First-principles data

compound & space group & theory & ΔHf [eV atom⁻¹] \\
\hline
PdSO4 & C2/c & HSE06 & -1.07 \\